Calculated properties

crystal	symmetry	system	method	remark	result
the gas-phase reaction As(SH)3 → As(SH)2 + SH	-	-	r2SCAN-D4//PBE0-D3(BJ)	not checked against measurements	bond dissociation energy at 298 K (as an enthalpy) 233.2 kJ mol⁻¹
the asymmetric 44.4° grain boundary (1 -11 5)/(-1 -1 1) (Σ21) in fcc Ir	-	-	PBEsol + spin-orbit coupling + Landauer transport	the same calculation in r2SCAN missed its lab check	resistance-area product 0.646 fΩ m²; mean electron reflection probability for incidence from the (1 -11 5) grain 56.6 %; mean electron reflection probability for incidence from the (-1 -1 1) grain 53.2 %; ballistic Landauer conductance per unit area 0.8499 ×10¹⁵ S/m²
elementary reaction *Al(Me-amd)(C₂H₅)₂ → *Al(Me-amd)(C₂H₅) + *C₂H₅ on NiAl(110) (Al/Ni termination)	-	Me-amd: N,N'-dimethylacetamidinate	harmonic transition-state theory on r2SCAN+rVV10//rev-vdW-DF2	the same calculation in rev-vdW-DF2 missed its lab check on barriers	log10 k_fwd (s⁻¹) at 200 °C 11.2; log10 k_fwd (s⁻¹) at 300 °C 11.6; log10 k_fwd (s⁻¹) at 400 °C 11.9; log10(k_rev/s⁻¹) at 300 °C, per site at unit coverages 9.6; log₁₀ of the surface reaction probability per collision from the gas phase at 300 °C 0.0
amorphous HfO₂ surface with an OH density of 6.7 nm⁻²	-	reaction Hf(NEtMe)4 → HfC12H32N4(H)* (in which the surface's O-H bond parts, with what it took from the surface in brackets; Hf(NEtMe)4 = tetrakis(ethylmethylamido)hafnium) at a full inhibitor layer of aniline (bound by aniline + OH* → C6H6N* + H2O; 4.2 per nm²), less one molecule per cell,, surface cell area 1.19 nm²	optB88-vdW//r2SCAN+rVV10	not checked against measurements; one patch of a glass that a learned potential made	transition-state level, with the zero of energy at the separated reactants -1.04 eV; inhibitor-induced shift in transition-state energy (inhibited minus uninhibited surface, each at its best site) 0.69 eV; reaction energy to the adsorbed products, relative to the separated reactants -1.55 eV
gaseous GaMe(OEt)	-	name: ethoxo(methyl)gallium	binary-encounter-Bethe (BEB) theory on Hartree-Fock orbitals with an ωB97M-V threshold	not checked against measurements	maximum total ionisation cross section by electron impact 12.9 Å²; energy of the electron-impact ionisation cross-section maximum 78 eV
amorphous Si₃N₄ with 4.3 NH₂ and 4.3 NH per 100 Å² of surface	-	MoOF4 adsorbed on a full inhibitor layer of acetylacetone (enol) (bound by Hacac + NH2* → C5H7O2* + NH3; 3.4 per nm²), less one molecule per cell,, in-plane cell area 1.16 nm², pressure of the gas 10 Pa	transition-state theory on r2SCAN+rVV10	not checked against measurements; one patch of a glass that a learned potential made; the slab has a lower form; with estimated vibrations	log10 of the fractional coverage of physisorbed or chemisorbed intact molecules in equilibrium with the gas at 400 °C, not counting reactions -3.7
gas-phase dissociative electron attachment e⁻ + Mo(vinyl)F5 → Mo(vinyl)F4⁻ + F	-	-	B2GP-PLYP-D3(BJ)//ωB97X-D3(BJ)	not checked against measurements	minimum energy thermochemically required for the reaction at 0 K 0.35 eV
magnesium monoxide	Fm-3m	C_O, charge +2, spin 1, about C2v symmetry, nucleus: Mg with 5 O at 2.01 to 2.14 Å and 1 C at 2.29 Å, 2.29 Å from the atom with the most spin, mean of 2 alike	r2SCAN on HSE06 geometries	this charge is never the stable one	e²qQ/h for ²⁵Mg 1.13 MHz; site spin magnetisation (Voronoi-cell integration) 0.050 electrons
Zr₄Al₃	P6/mmm	cell and coordinates from the r²SCAN meta-GGA	LAK + Boltzmann transport with a constant relaxation time	the same calculation in r2SCAN missed its lab check on Hall coefficients for a constant mean free path; may not be converged	ordinary Hall effect (OHE) coefficient in a weak a-axis magnetic field at 295 K (negative for electrons) 0.762 ×10⁻¹⁰ m³/C; normal Hall coefficient at 295 K in a weak magnetic field parallel to c (negative for n-type conduction) 6.08 ×10⁻¹⁰ m³/C; direction-averaged ordinary low-field Hall coefficient RH at 295 K (negative for electrons) 2.53 ×10⁻¹⁰ m³/C
amorphous phase of In-Ga-Zn-O with 1:4:1 cation stoichiometry	-	O atom (bonded to 2 Ga and 1 Zn at 1.88 to 1.91 Å), non-defective cell, melt-quench realization 2	r2SCAN with semicore states	such values missed their lab check; a learned potential made the glass	¹⁷O quadrupolar coupling constant C_Q 6.20 MHz
dipolar dissociation (DD) channel e⁻ + RuF₂Cl → Cl⁻ + [RuF₂]⁺ + e⁻ (gas phase)	-	-	r2SCAN-D4//ωB97X-D3(BJ)	not checked against measurements	minimum energy thermochemically required for the reaction at 0 K 9.40 eV
dimer-reconstructed Si(100)-(2×1) surface with each dimer atom capped by one H	-	etch step (*Si)2(*SiH)Si(OH) + H2O(g) + H2O(g) → (*Si)(*SiH)Si(OH)2 + *SiH + H2O(g) (H2O breaking the Si-Si back bond, with a second H2O as the proton's relay), 1.18 nm² supercell	RPBE//r2SCAN+rVV10	not checked against measurements	E_ads of both molecules together before reaction (negative if bound) -0.15 eV; reaction energy from the separated reactants to the separated products 0.20 eV; energy of reaction at the most favorable site found, from isolated reactants to desorbed products 0.17 eV; reaction energy before product desorption, relative to the separated reactants 0.26 eV; desorption energy of the volatile product -0.06 eV